Task: estimate the optB88-vdW result for Ge2SSe (space group #31).
Answer: reciprocal of the direction-averaged inverse hole effective mass 0.406 m_e